Computed values

formula, space group, method, volume per atom [Å³ per atom]
potassium silver tin chloride (KAgSn2Cl6), "P1, #1", r²SCAN+rVV10, 27.7